Y₃Ru₃SiAs₂ (#189) | DFT-r2SCAN | ρ: 7.68 g cm⁻³ | atomization energy per atom: 5.71 eV atom⁻¹ | DOS at EF: 0.211 per eV per atom
yttrium oxytungstate (#13) | r²SCAN+rVV10 | net spin moment: 0.00 μB per atom
ScTiN2 (R-3m) | isotropic Eliashberg theory in r²SCAN | Tc obtained from the isotropic Eliashberg equations with the r²SCAN functional: 1.9 K
MgAlTe₂Br (#156) | HSE06 with spin-orbit coupling where it matters | electron effective mass: 0.40 m_e
InGaSeS (#164) | GW (G0W0@r²SCAN) | calculated band gap: 1.85 eV
MoTeO₆ (#148) | DFT-r2SCAN | ε∞: 6.40
Li₃CoMnO₅ (#12) | r²SCAN+U | formation energy per atom: -1.98 eV atom⁻¹
CaFeO3 (Pnma) | r²SCAN+U | V/N: 10.7 Å^3/atom
CaMoN₂ (#194) | DFT-r2SCAN | net spin moment: 0.00 μB per atom
Pb₂WO₄F₂ (#41) | DFT-r2SCAN | formation energy per atom: -2.23 eV atom⁻¹
BaCd₂Pb₂ (#139), element: Ba | a learned potential, harmonic, on a structure that the potential relaxed and DFT didn't | lowest zone-center optical phonon frequency (MLIP, imaginary shown as negative): 35 cm^-1 | highest Γ-point phonon frequency without LO-TO splitting (machine-learning potential): 164 cm^-1 | MLIP-predicted frequency of the softest cell-doubling mode (negative for an unstable mode): 28 cm^-1 | wavenumber of the largest imaginary mode from a machine-learned force field (written as negative, 0 if absent): 0 cm^-1 | upper limit of the phonon spectrum predicted by an ML potential: 168 cm^-1 | average phonon frequency from a machine-learning interatomic potential: 75 cm^-1
RbCu₂Si (#166) | DFT-PBEsol | formation energy per atom: -0.03 eV atom⁻¹